With optB88-vdW on rev-vdW-DF2 geometries, we obtain for an ordered monolayer of the phosphonic acid C6H7O3P (R-PO(OH)2 → RPO3* + H2, R = phenyl) on pristine (100) face of TiN (4.48 molecules per nm², 2 per cell) (remark: not checked against measurements; noisy by about 0.05 eV) a bare-surface work function Φ_0 of 3.19 eV.
With LAK + Boltzmann transport with a constant mean free path, we obtain for LaNi5P3 (lanthanum nickel phosphide) (Cmcm) (r2SCAN structure, axes a < c < b) (remark: the same calculation in r2SCAN missed its lab check) a n_H(295 K) from the magnitude of the mean Hall coefficient of 3.07 ×10²² cm⁻³ and a Hall mobility per nanometre of carrier mean free path (T = 295 K) of 1.12 cm² V⁻¹ s⁻¹.
With r2SCAN+rVV10, we obtain for dimethylbis(methylcyclopentadienyl)hafnium adsorbed on a full inhibitor layer of butanethiol (bound by BuSH + OH* → C4H9S* + H2O; 3.3 per nm²), less one molecule per cell, on a-HfO2 with a surface OH coverage of 6.7 per nm² (1.19 nm² cell) (remark: one patch of a glass that a learned potential made) a d_min(C_molecule–H_inhibitor) of 2.40 angstrom, a h(Hf) of the precursor above the uppermost heavy atom of the unperturbed layer of 2.1 angstrom and an adsorbate net charge from Bader analysis of 0.00 e.
With r2SCAN with HSE06 band edges, we obtain for interstitial Cl in MgO (Fm-3m) (remark: a lower state may be missing) a ZPL (h⁺ capture at q = -1) of 4.36 eV, a Franck–Condon relaxation energy on hole trapping by the -1 charge state of 2.07 eV, an average phonon energy ⟨ħω⟩ for hole trapping at a defect of charge -1 of 38 meV, a lower bound on the electron–phonon coupling strength (Huang–Rhys S) for hole capture at defect charge -1 of 55.0, a classical hole capture barrier (q = -1) of 0.64 eV and a spectral width of the emission at room temperature (h⁺ capture, initial q = -1) of 0.83 eV.
With optB86b-vdW on r2SCAN geometries, we obtain for Li incorporated on the Sc sublattice in intermetallic Al3Sc (Pm-3m) (remark: not checked against measurements) a defect formation energy of dissolved Li, chemical potentials fixed by bulk Li and bulk Sc of 1.59 eV.
Calculations on the H–H complex (H(i)–H(i)) in zinc-blende InP (charge 0, atom: In with 4 P at 2.54 to 2.59 Å, 2.4 Å from the defect) with PBEsol ΔSCF on r2SCAN geometries (remark: such values missed their lab check, which had only other elements; one k-point can split like atoms by about 0.3 eV) yield an E_B(In 3d) − E_B(In 3d, perfect crystal) of 0.00 eV.
With r2SCAN+rVV10//rev-vdW-DF2, we obtain for the surface step SiHOC(CH3)(CHC(CH3)(O))* → SiOC(CH3)(CHC(CH3)(O))* + H* on the Mo(110) surface (remark: not checked against measurements) a reaction energy at infinite separation of the adsorbed species of -0.17 eV.
Calculations on the prereactive complex in the gas-phase abstraction reaction of HfF4 with SiH3 forming HfF3 and SiH3F (doublet) with r2SCAN-D4//ωB97X-D3(BJ) (remark: not checked against measurements; strong spin-orbit coupling is left out) yield a H(298 K) − ΣH(free reactants, 298 K) of -18.2 kJ mol⁻¹.
With ωB97X-D3(BJ), we obtain for the gas-phase reaction CH3CH2SH + cyclo[NHSiH2NHSiH2] → CH3CH2SSiH2NHSiH2NH2 (second reactant: a molecular model of a silazane ring of two Si; surface modeled: silicon nitride) (remark: a structure keeps a stray imaginary mode) a ΔS_rxn at 298 K and 1 bar of -145.9 J/(mol K) and a ZPE correction to ΔH_rxn of 10.7 kJ mol⁻¹.
With r2SCAN meta-GGA, we obtain for an O atom (bonded to 1 In, 1 Ga and 1 Zn at 1.85 to 2.02 Å) in amorphous InGaZnO4 with a low mass density of 4.75 g cm⁻³ (defect-free, quenched sample 6) (remark: such values missed their lab check; a learned potential made the glass) a C_Q (e²qQ/h) of ¹⁷O of 5.51 MHz and an asymmetry parameter of the nuclear quadrupole interaction of 0.37.
With PBE0-D3(BJ), we obtain for gaseous SbF3 a dipole moment of the molecule, μ of 3.68 D, a highest occupied molecular orbital (HOMO) energy of -9.79 eV, a calculated ΔE_HOMO-LUMO of 8.09 eV, an E_ZPE of 15.5 kJ mol⁻¹, a standard molar entropy at 298 K of 303 J/(mol K) and a calculated harmonic wavenumber of the strongest IR absorption band of 641 cm-1.
Calculations on oxygen vacancy in amorphous indium–gallium–zinc oxide (In:Ga:Zn atomic ratio 1:1:2) (mean over 5 sites with 2 Ga + 1 Zn around the O site) with HSE06 hybrid DFT (remark: a learned potential made the glass; not checked against measurements; the RPA puts such levels lower in energy; some of its traps are shallow in r2SCAN, and may ionise in a larger cell) yield a (+2/0) charge transition level below the conduction band minimum, after any downhill hop in each charge state of -0.05 eV.